Calculated properties

ZrOsSi (P-62m) by r2SCAN -> shear modulus of elasticity 119 GPa, modulus of elasticity 304 GPa
Cr3O4 (I41/amd) by r2SCAN+U -> shear modulus of elasticity 73 GPa, modulus of elasticity 191 GPa